DFT results

Task: estimate the r²SCAN+D3(BJ) result for LaSc2H3At6 in Cm, no. 8.
Answer: mean distance from the H site to its 3 nearest neighbours 2.321 Å